Computed values

At the r²SCAN+rVV10 with HSE06 band edges level, the ZrO2-terminated BaZrO3(001)/Pd(111) interface shows an electron barrier of 2.32 eV.
According to r²SCAN+rVV10, trigonal La2O3(0001) on Lu2O3(110) has a work of separation of 1.44 J/m², a shortest distance across of 2.12 Å and an interface dipole of 0.626 eV.
At the r²SCAN+rVV10 level, the ZrN(100)/single-layer TiS3 contact (remark: the sheet didn't stay whole) shows a unrelaxed work of separation of 3.46 J/m², a spacing of 2.56 Å, a work function of the contact of 2.16 eV and a change of vacuum level on adding the sheet of 2.80 eV.
According to r2SCAN, ZnCd2HgS4 (space group Pmn21) has an energy of formation of -0.70 eV/atom.
According to r2SCAN, Ruddlesden-Popper Ba2SnO4 (space group I4/mmm) has a shear modulus of 56 GPa and a Young's modulus of 144 GPa.
At the r²SCAN+rVV10 level, cubic ZnS(110) on rhombohedral LaAlO3(10-14) shows a work of separation of 1.37 J/m², a shortest distance across of 1.99 Å and an interface dipole of 1.26 eV.
According to r2SCAN, ReBi2O6 (space group I4/mmm) has a volume of 13.1 Å³/atom.
According to r²SCAN+rVV10 with HSE06 band edges, Pnma YAlO3(001) on R3c BiAlO3(11-20) has a valence offset (film less substrate) of -0.460 eV and a conduction offset (film less substrate) of 3.22 eV.
According to r²SCAN+rVV10, W2Ni3P (space group P63/mmc) (partner: Zn(0001)) has a work of adhesion to Zn(0001) by r2SCAN+rVV10 of 3.41 J/m².
According to r2SCAN, SnNiHf10Sb4(001) (space group I422) (spin-unpolarized) has a surface energy of 1.66 J/m2.
According to HSE06 + SOC, the In0.5Ga0.5As0.9375Sb0.0625–Al0.625Ga0.375As0.4375Sb0.5625 heterointerface grown on InP(001) has an electron barrier from the first layer into the second of 1.05 eV, a hole barrier from the first layer into the second of -0.126 eV, a calculated first layer's gap of 0.562 eV and a calculated second layer's gap of 1.49 eV.
At the r2SCAN level, the Hf/CdSe(10-10) metal-semiconductor junction shows an interface energy of -0.696 J/m².
At the r²SCAN+rVV10 level, BL NbOI2 (remark: this method failed a lab check: normal stiffness) shows a normal stiffness of 39.1 GPa/nm.
According to derived from HSE06 and from an estimate of the branch point (r²SCAN), Sn3Zn3CdHg4PbO16 (space group P2) has a shifted height of the branch point above the conduction-band bottom of 1.280 eV.
At the r²SCAN+rVV10 level, MgF2(101) on TiO2(101) (P42/mnm), coincidence cell 3 shows a work of separation of 2.20 J/m², a shortest distance across of 2.04 Å and an interface dipole of 0.129 eV.
According to r²SCAN+rVV10, TiN(001) on Ta2O5(111) (B-type pentoxide structure) (remark: this method failed a lab check: a work of adhesion's change between two substrates) has a work of separation of 1.34 J/m², a work of adhesion (at most twice the metal's surface energy) of 1.34 J/m² and a contact angle of 104 degrees.